Calculated properties

compound & symmetry & system & functional & remark & result \\
\hline
ScRh₂CoC & No. 123 & iron substituting for cobalt, substituted fraction x = 1/6 & GGA-PBEsol & - & electronic density of states near the Fermi level (within about 0.4 eV) 0.460 states/eV per atom; degree of spin polarisation around E_F -11.10 %; cell spin magnetic moment 0.800 Bohr magnetons; largest local spin magnetic moment μ_spin 0.675 Bohr magnetons \\
Ag₂CdSnSe₄ & No. 6 & indium substituting for cadmium, substituted fraction x = 1/4 & r²SCAN & - & substitutional energy -0.42 eV \\
ZnAl3 & P4/mmm & (110) surface, 10.0 Å film & r2SCAN+D3(BJ)-ATM & doubtful & electronic density of states near the Fermi level (within about 0.2 eV) 0.319 states/eV per atom \\
Al₃GaS₂Se₄ & No. 1 & - & r²SCAN & - & heat of formation -1.00 eV atom⁻¹ \\
PbSnS2 & P3m1 & Au substituting for Pb, 1 in 9 & r2SCAN+rVV10 & - & a 3.954 Å; lattice constant c 7.808 Å; avg. dopant–NN distance (3 neighbors) 2.453 Å; relative change in volume per atom -1.418 % \\
IrRh₄Al₅ & No. 123 & (101)-oriented surface, 11.7 Å thick film & r²SCAN & - & electronic density of states near the Fermi level (within about 0.2 eV) 0.399 states/eV per atom \\
Ga3AlN3As & Cm & neutral F interstitial, 32-atom cell, from the pure elements & r2SCAN+D3(BJ)-ATM & - & E_form -2.40 eV \\
SrLaAgIn & F-43m & (110) surface, 11.0 Å film & GGA-PBEsol & - & WF 2.96 eV \\
Ti5Sn & Cmmm & - & PET-OMat-S (machine-learned potential) & - & mean atomic volume 17.9 Å3/atom \\
Cr₅Al & No. 123 & - & BLYP & doubtful & electronic density of states near the Fermi level (within about 0.2 eV) 0.222 states/eV per atom; degree of spin polarisation around E_F -55.01 %; largest local spin magnetic moment μ_spin 2.222 Bohr magnetons \\
CsRb₂BiF₆ & No. 146 & - & optB86b-vdW & - & calculated width of the largest electronic gap close to E_F 4.852 eV; calculated energy separation between the highest filled and lowest empty states 4.852 eV \\
CaAuMg₂Ga & No. 42 & - & GGA-PBEsol & - & mean atomic volume 22.1 Å3/atom \\
SrO & - & (10-11) film, about 15 Å thick, with Se for the outermost O & LDA & - & EA 5.64 eV \\
AgGaSO & No. 24 & - & HSE06 & - & heat of formation -0.93 eV atom⁻¹ \\
CaMg5As4 & P-3m1 & (11-20) surface, 8.6 Å film & GGA-PBEsol & - & VBM depth below vacuum 4.34 eV \\
Ir₄NbSn₇ & No. 38 & dopant pair: middle & AM05 & - & electronic density of states near the Fermi level (within about 0.4 eV) 0.398 states/eV per atom \\